First-principles data

Task: estimate the r²SCAN result for In5Se8 (P-42m).
Answer: ρ_calc 5.00 g/cm3, decomposition energy ΔEd (compound minus competing phases) 69 meV per atom, cohesive energy 3.07 eV atom⁻¹ and electronic density of states at the Fermi level N(EF) 0.19 per eV per atom